formula  symmetry  theory  heat of formation [eV per atom]
NOClF4  I4cm  r2SCAN+rVV10  -0.68